With dielectric-dependent range-separated hybrid r2SCAN, we obtain for Se vacancy filled by O2 in a freestanding 2H-WSe2 monolayer an equilibrium charge state at midgap of 0.00 e, a q_max (stable charge states) of 0.00 e and a most negative thermodynamically stable charge of -1 e.
Calculations on intralayer S_i in freestanding 1L-MoS2 (2H, biaxial strain ε = +2%) with dielectric-dependent range-separated hybrid r2SCAN (remark: a charge is only barely stable) yield an equilibrium charge state at midgap of 0.00 e, a q_max (stable charge states) of 2 e and a most negative thermodynamically stable charge of 0.00 e.